| Crystal | Case | Theory | Remark | Result |
|---|---|---|---|---|
| vitreous LaAlO3 | reaction La-O + H2 → La-H + H-O of one molecule with one La-O bond, single reaction site chosen for low E_product, 2.22 Å bond, first shell of attacked La: 6 O, of leaving O: 3 La, θ at O = 118° and 127° relative to the bond | r2SCAN on r2SCAN+rVV10 geometries | barely checked against measurements; a learned potential made the glass; probably about 0.2 eV too low, to judge by coupled cluster on molecules; the search is unsure in glasses with a metal; the attacked bond doesn't fully break | transition-state energy relative to the gas-phase molecule and pristine glass 0.66 eV; transition-state energy above the molecule's lowest state beside the bond 0.49 eV |
| wurtzite-phase Al0.67Sc0.33N(0001) layer between two molybdenum (110) contacts held at the same potential | 8 cation planes thick, ordered alloy with zigzag chains of the rarer cation, bcc Mo strained to fit the film, abrupt single-domain model, with Al in place of all the outermost cations at its top interface, polarized toward the top interface, planes counted from the interface that the polarization points away from | r2SCAN+rVV10 | not checked against measurements | mean net Bader charge on the cations of cation layer 7 2.22 e; mean net Bader charge on the cations of cation layer 8 2.13 e |
| clean Si(001)-2×1, strained by +3.0% in its plane | neutral Al atom on Si's site, 2.51 nm² cell | HSE06-D3(BJ)//r2SCAN+rVV10 | r2SCAN+rVV10 missed its lab check; a bare dimer is flat rather than buckled in some state; a structure isn't fully relaxed; includes a rearrangement of the surface; its electronic state is in doubt; on this stretched face a flat dimer may be lower; the reference has a trapped carrier, so it depends on that one's depth | layer-9-to-layer-3 segregation energy, beneath-dimer-row position, negative values favour segregation -0.85 eV; E_seg, 9th → 4th layer, under a dimer row (negative if favorable) -1.09 eV |
| amorphous InGaZnO4 of low density (5.53 g/cm³) | O atom (neighbours Zn at 1.95 Å (which has 4 O), Zn at 1.96 Å (5 O), In at 2.21 Å (6 O), In at 2.28 Å (6 O)), defect-free, quenched sample 8, 1 eV broadening, energy scale calibrated to ZnO's measured peak | r2SCAN with half a core hole | such values missed their lab check; a learned potential made the glass | O K-edge absorption onset at a cross section of 0.25 Mb 531.84 eV; center of gravity of the O K-edge absorption from 528 to 548 eV 538.76 eV; O K-edge XAS peak position (1st of 2 peaks) 534.4 eV; photon energy of O K-edge absorption peak 2 of 2 538.8 eV |
| GB diffusion of Bi in the Σ5 (210)[001] symmetric tilt GB of fcc Ir | - | RPBE | the same calculation in r2SCAN missed its lab check | diffusion activation energy along [001], including any defect formation 2.89 eV; diffusion activation energy along [1-20], including any defect formation 3.35 eV; activation energy in the easiest direction minus the bulk value -0.36 eV; activation energy in the easiest direction minus the bulk value, plus the segregation energy -2.79 eV |
| GaN(0001), with three F for every four top Ga atoms | ligand transfer F* + Si(CH3)4 → CH3* + SiF(CH3)3, which hands CH3 to a top Ga atom (originally bonded to 3 N and 3 F), 1.40 nm² cell | ωB97M-V//r2SCAN+rVV10 | not checked against measurements; the polar slab has an unscreened field | energy of the most strongly bound state found relative to the separated reactants -2.20 eV |
| amorphous In-Ga-O with In:Ga = 1:2 | O atom (bonded to 2 In and 1 Ga at 1.85 to 2.18 Å), melt-quench model no. 7, without defects | HSE06 on r2SCAN geometries | such values missed their lab check; a learned potential made the glass | ¹⁷O quadrupolar coupling constant C_Q -2.90 MHz |
| unsupported (-111) nanosheet comprising 5 cationic layers of m-Hf0.5Zr0.5O2 (P21/c) | Hf and Zr ordered in alternating planes, 4 × (O → NH) per face per 44 Å² surface cell | r2SCAN+rVV10 | the same calculation in HSE06 missed its lab check; sensitive to the arrangement of H; the k-mesh can miss a band edge | ionisation potential from the bulk valence band maximum averaged over the two faces 4.97 eV |
| In-Ga-Zn oxide (amorphous, 1:2:1 metal atomic ratio) | Ga atom (bonded to 4 O; 3.13 Å from the defect) at an O vacancy (charge 0; the missing O was bonded to 1 In and 2 Ga; nearest metals Ga at 1.5 Å, Ga at 1.6 Å, In at 2.3 Å, Zn at 2.9 Å and Zn at 2.9 Å) | HSE06 on r2SCAN geometries | such values missed their lab check; a learned potential made the glass | gallium-71 quadrupolar coupling C_Q -8.3 MHz |
| 2-atom nickel cluster on the bare (110) surface of rutile TiO2 | most favorable adsorption geometry found, cluster unreacted with the surface | HSE06+D3(BJ)//r2SCAN+rVV10 | the same calculation in r2SCAN+rVV10 missed its lab check; the program warned about an electronic state; depends on the slab's thickness | cluster binding energy per atom vs. separated adatoms on the surface (positive = bound) 0.37 eV; reaction energy for cluster(N) → cluster(N−1) + isolated adatom, all adsorbed 0.74 eV |
| vapor-phase exchange reaction of RuOF4 with SiH3N(CH3)2 yielding RuO(N(CH3)2)F3 + SiH3F | - | ωB97X-D3(BJ) | - | ΔS of reaction at 1 bar and 298 K -6.8 J/(mol K) |
| hydroxylated monoclinic HfO2(001), with 7.6 bridging OH per nm² | reaction O-Zr(NMe2)3* + H2O → O-Zr(NMe2)2(OH)* + HNMe2 (co-reactant's ligand exchange; following O-H* + Zr(NMe2)4 → O-Zr(NMe2)3* + HNMe2; the grafted Zr is bonded to two O and one OH of the surface), 1.06 nm² cell | r2SCAN+rVV10 | - | ZPE(TS) − ZPE(adsorbed reactants) -0.07 eV; zero-point energy correction to the transition-state energy relative to the separated reactants 0.05 eV; ΔE_ZPE for reactant adsorption before reaction 0.12 eV; ZPE correction to the reaction energy from separated reactants to separated products 0.07 eV |